Simulation summary

r²SCAN+rVV10 predicts that tetragonal (P42/nmc) ZrO2 with Ce on 6.25% of the cation sites (clamped to the polar phase's (001) plane at -1% biaxial strain, in its own lowest orientation, one quasi-random Zr30Ce2O64 cell) has a density of 6.211 g/cm³ and an effective polar phonon frequency of 224 cm-1. scalar-relativistic r²SCAN predicts that an isolated system of one neutral helium atom and one neutral krypton atom (sign convention: + for a positive Kr end, state: lowest found) has a dipole moment (2.2 Å apart) of -0.25 D, a dipole moment (2.4 Å apart) of -0.16 D, a dipole moment (2.6 Å apart) of -0.10 D, a dipole moment (2.8 Å apart) of -0.06 D and a dipole moment (3 Å apart) of -0.04 D. PBEsol gives a Ti dopant on a Ru site in B2 ruthenium aluminide in Pm-3m, #221 (remark: not checked against measurements) a relaxation volume of 4.7 Å³, a slope of the formation energy with tensile biaxial strain in the (001) plane of -68 meV/% and a slope of the formation energy with tensile strain under uniaxial stress along [100] of -23 meV/%. r²SCAN with HSE06 band edges predicts that Ge on Ce's site in ceria (CeO2) in Fm-3m (remark: such peaks were too low in GaN) has an emission peak if radiative (electron capture at charge +3) of 1.98 eV. PBEsol + non-self-consistent spin-orbit coupling on rescaled r²SCAN geometries predicts that a free-standing 1.53 nm diameter [110] nanowire of cubic Al1 Ir1 in Pm-3m, #221 (58-atom Al<sub>29</sub>Ir<sub>29</sub> repeat unit) (remark: functionals differ widely on its moments; its moments gain little, and may vanish with more k-points) has a density of states at the Fermi level of 0.541 states/(eV atom). r2SCAN predicts that dissolved Zn in cubic zirconium nitride (ZrN) in Fm-3m, #225 (chemical potentials bounded by the elemental phases or spontaneous vacancy formation, competing compounds not considered) (remark: not checked against measurements) has an equilibrium activation energy of diffusion as an interstitial, from its most stable site (Zr-rich) of 6.82 eV and an equilibrium activation energy of diffusion as an interstitial, from its most stable site (N-rich) of 8.90 eV. PBE0-D3(BJ) predicts that the gas-phase reaction Co(MeCp)2 → Co(MeCp) + MeCp (remark: not checked against measurements; a ground state's spin is unsure) has a bond dissociation enthalpy at 298 K of 346.2 kJ/mol and a reaction entropy at 298 K and 1 bar of 211 J/(mol K). HSE06 on r²SCAN geometries gives an O atom (bonded to 3 Ga at 1.83 to 1.89 Å) in a-Ga-Zn-O (cation ratio Ga:Zn = 2:1) (defect-free, melt-quenched sample 2) (remark: such values missed their lab check; a learned potential made the glass) a quadrupole coupling C_Q of ¹⁷O of 5.38 MHz. r²SCAN+rVV10 gives the removal of one surface atom as H2O(g) on HBr/α-Al<sub>2</sub>O<sub>3</sub>(0001) adsorption system (2.9 molecules nm⁻², initially clean surface) (cell area 1.37 nm²) (remark: not checked against measurements; an upper bound) a removal energy (at the easiest site found, with any ligands taken from the surface) of 2.97 eV. ωB97M-V/SMD//B3LYP-D4 gives the third transition state in the aqueous cleavage of the Ge-O bond of Ge(OH)3-OSiH3 (a cluster model of SiGe's oxide) by acetic acid (3 further explicit waters, etchant at 1 mol/L, associative path; at this point: Ge-O breaks) a Ge-O Wiberg bond order (bond to the leaving group) of 0.06, an intrinsic atomic orbital charge on the central Ge of 1.77 e and an intrinsic atomic orbital charge on the leaving O of -0.90 e. rev-vdW-DF2 predicts that Pd(100) with one Pd atom 3.9 Å below the surface replaced by Mo (remark: this method missed its lab check on pure metals) has a substitution energy (Mo taken from solid Mo, Pd returned to solid Pd) of -1.31 eV. r²SCAN-D4//ωB97X-D3(BJ) predicts that gaseous Si(OH)(OEt) (name: ethoxo(hydroxo)silicon) (remark: not checked against measurements) has a vertical ionization energy of 8.99 eV and an adiabatic ionization energy of 8.35 eV.